{"formula": "CoCu2Al", "sg": "R3m", "xc": "PBEsol", "lattice constant a [Å]": 2.606, "lattice constant c [Å]": 24.09, "density [g/cm³]": 7.487, "mean distance to the nearest neighbour [Å]": 2.474}
{"formula": "Mg7SiN6", "sg": "Ibam", "case": "(001) in-plane biaxial strain of -0.8%", "xc": "PBE", "lattice constant a [Å]": 5.446, "lattice constant b [Å]": 10.20, "lattice constant c [Å]": 11.59, "density [g/cm³]": 2.915, "mean distance to the nearest neighbour [Å]": 1.980, "shortest distance from N to its first shell of neighbours [Å]": 1.760}